DFT results

Compound & Case & Method & Work of adhesion to Ag(111) from a machine-learning potential (structure relaxed with the potential, not with DFT) [J/m^2] & Wetting ratio Wad/2γ with Ag(111) (ML potential at its own optimized geometry, not DFT-optimized) & Interface energy with Ag(111) from a machine-learned potential (structure relaxed with that potential, not DFT) [J/m^2] \\
\hline
chalcopyrite CaGeN2 & partner: Ag(111), face: (0 0 1) & a learned potential, on a structure that it relaxed and DFT didn't & 1.14 & 0.47 & 2.11 \\